Simulation summary

DFT-PBEsol predicts that hexagonal TiB2 (uniaxial strain ∥ [1-100]: +2.4%) (remark: without LO-TO splitting) has an ω_max(Γ) of 878 1/cm.